## O vacancy with 2 H atoms added near the interface between amorphous SiO2 and β-Ga2O3(-201), β-Ga2O3, d = 1.0 Å from interface 1
HISS results
remark: one site in one model; a metastable level in HSE06; the same calculation in HSE06 missed its lab check
transition level above valence band of β-Ga2O3 (+1/0): 3.99 eV

## near-interface O vacancy in a-Al2O3/β-Ga2O3(-201), 3-coordinated site (all Al) in amorphous Al2O3, 3.7 Å away from interface 1
hybrid DFT (HSE06) results
remark: one site in one model; a metastable level; this method missed its lab check
transition level above valence band of β-Ga2O3 (+1/0): 4.08 eV
transition level below conduction band of β-Ga2O3 (+1/0): 0.11 eV
transition level above valence band of amorphous Al2O3 (+1/0): 3.41 eV
transition level below conduction band of amorphous Al2O3 (+1/0): 2.03 eV